Calculated properties

Q: What does HSE06-D3(BJ)//r²SCAN+rVV10 give for the reaction O-[C3H9Si]* + ZrCl4 → O-ZrCl3* + [C3H9Si]Cl at a full inhibitor layer of (dimethylamino)trimethylsilane (bound by SiMe3(NMe2) + H* → SiC3H9* + C2H7N; 2.5 per nm²) on amorphous HfO₂ with 6.7 OH/nm² (1.19 nm² cell) (remark: not checked against measurements; one patch of a glass that a learned potential made)?
A: The transition-state energy (relative to the separated reactants) is -0.19 eV, the activation barrier (from the adsorbed state) is 1.29 eV, the reaction energy (from the separated reactants to the adsorbed products) is -1.53 eV and the reaction energy (from the separated reactants to the separated products) is -1.14 eV.

Task: estimate the r²SCAN+rVV10 result for the reaction Ru(EtCp)2 → C14H17Ru* + H* (by C-H scission; Ru(EtCp)2 = bis(ethylcyclopentadienyl)ruthenium) at a full inhibitor layer of pinacolborane (bound by HBpin → BC6H12O2* + ½ H2; 2.5 per nm²) on pristine Ru(0001) (1.57 nm² cell) (remark: not checked against measurements).
Answer: transition-state energy (relative to the separated reactants) 1.18 eV, activation barrier (from the adsorbed state) 1.83 eV, shift of the transition-state energy by the inhibitor (inhibited less uninhibited surface, each at its best site) 3.47 eV and reaction energy (from the separated reactants to the adsorbed products) 0.43 eV

Task: estimate the r²SCAN+rVV10 result for the reaction [C4H9S]* + HfCl4 → Cl* + [C4H9S]HfCl3* at a full inhibitor layer of butanethiol (bound by BuSH → C4H9S* + ½ H2; 5.3 per nm²), less one molecule per cell, on W(110) + (2×1)-O(3-fold hollow) at θ = 1/2 (1.70 nm² cell) (remark: not checked against measurements; the reference layer relaxed to a lower form; the top may be a constrained point on the way into the layer).
Answer: transition-state energy (relative to the separated reactants) 0.54 eV

Task: estimate the rev-vdW-DF2//r²SCAN+rVV10 result for the reaction Hf(NMe2)4 → C8H23HfN4* + H* (by C-H scission; Hf(NMe2)4 = tetrakis(dimethylamido)hafnium) at a full inhibitor layer of butanoic acid (bound by nPrCOOH → C4H7O2* + ½ H2; 6.1 per nm²) on pristine Cu(111) (1.48 nm² cell) (remark: not checked against measurements; a surface atom is drawn up, over an unknown barrier; from a constrained structure, not a true saddle).
Answer: transition-state energy (relative to the separated reactants) 3.24 eV and activation barrier (from the adsorbed state) 3.74 eV

Q: What does r²SCAN+rVV10 give for the reaction [C2H5O]* + Ru(chd)(CO)3 → [C2H5O]Ru(chd)(CO)2* + CO (Ru(chd)(CO)3 = tricarbonyl(1,3-cyclohexadiene)ruthenium) at a full inhibitor layer of ethanol (bound by EtOH → C2H5O* + ½ H2; 6.7 per nm²) on clean TiN(100) (1.78 nm² cell) (remark: not checked against measurements; from a constrained structure, not a true saddle)?
A: The transition-state energy (relative to the separated reactants) is 5.15 eV.

Q: What does r²SCAN+rVV10 give for the reaction O-H* + Si(NCO)4 → O-Si(NCO)3* + HNCO at a full inhibitor layer of (dimethylamino)trimethylsilane (bound by SiMe3(NMe2) + H* → SiC3H9* + C2H7N; 0.7 per nm²) on methylated a-SiO₂ slab modeling SiOCH, bearing 2.8 Si-CH₃ groups and 1.4 OH groups per nm² (1.45 nm² cell) (remark: not checked against measurements; one patch of a glass that a learned potential made; the slab may have a lower form)?
A: The transition-state energy (relative to the separated reactants) is 1.04 eV, the activation barrier (from the adsorbed state) is 1.81 eV, the shift of the transition-state energy by the inhibitor (inhibited less uninhibited surface, each at its best site) is 0.50 eV, the reaction energy (from the separated reactants to the adsorbed products) is -0.64 eV and the reaction energy (from the separated reactants to the separated products) is -0.24 eV.